Calculated properties

rs-GaN with 25 cation% Mg and 12.5 cation% Nb, stress-free, one quasi-random Ga30Mg12Nb6N48 cell; r2SCAN+rVV10; ECN(N) 5.7; average bond length of N 2.126 Å
layered hexagonal GaN co-doped with 8.33 cat% Zn and 8.33 cat% Zr, held flat, stress-free, one quasi-random Ga40Zn4Zr4N48 cell; r2SCAN+rVV10; ECN(N) 3.6; average bond length of N 1.962 Å